DFT results

amorphous InGaZnO4 of low density (5.24 g/cm³), O atom (bonded to 3 In; 3.81 Å from the defect) at an O vacancy holding one H (charge +1; as H on metal; the missing O was bonded to 1 In, 1 Ga and 1 Zn; nearest metals Zn at 1.9 Å, In at 2.2 Å, Zn at 2.7 Å, Ga at 2.9 Å and In at 3.2 Å) by LAK on r²SCAN geometries (remark: such values missed their lab check; a learned potential made the glass) => C_Q(¹⁷O) 4.07 MHz